We ran DFT (PBEsol) on Mg2Cd2Zn2Se3S3 (P1) and found that its volume is 24 Å³ per atom.
We ran PBEsol+DMFT on NiAs-type niobium monosulfide (P6₃/mmc) and found that its largest lasting moment of a d shell in the paramagnet is 0.122 μB, its largest instantaneous moment of a d shell is 1.693 μB and its mass enhancement of the quasiparticles is 1.126.
When TiPt₅ (Cmmm) is calculated with DFT (PBEsol), the volume is 15 Å³ per atom.
We ran OFR2 on ReMn₂Ga (Fm3̄m) and found that its density of states within about 0.2 eV of the Fermi level is 0.618 states/eV per atom and its mean Fermi velocity is 2.614 10⁵ m/s.
We ran DFT (PBEsol) on InGaAlBAs₃N (P1) and found that its mean distance from N to its nearest neighbour is 1.517 Å.
When cadmium orthostannate (Pbam) (-1.2% biaxial strain in the (100) plane) is calculated with HSE06 hybrid DFT (remark: without LO-TO splitting), the highest zone-center phonon frequency is 627 cm⁻¹.
When Al₃PAs₂ (Imm2) (+3% biaxial strain in the (001) plane) is calculated with GFN1-xTB (tight binding), the volume is 22 Å³ per atom.
When Sc₃Se₂S₂ (C2/m) (+3% biaxial strain in the (001) plane, other dimensions held) is calculated with HSE06 hybrid DFT (remark: without LO-TO splitting), the highest zone-center phonon frequency is 295 cm⁻¹.
When Zr₂CoRh (P4/mmm) is calculated with DFT (PBEsol), the volume is 16 Å³ per atom.
When VF₂Cl₂ (P2/c) (at 3 GPa) is calculated with rVV10, the volume is 17 Å³ per atom.
When Mn2FePb (F-43m) is calculated with PET-OMat-S (machine-learned potential) (remark: not the ground state), the elastic constant C11 is 16.86 GPa, the elastic constant C12 is 49.19 GPa and the elastic constant C44 is 29.68 GPa.
We ran SCAN on NaGaSe₂ (I4̄2d) and found that its formation energy is -1.0 eV per atom.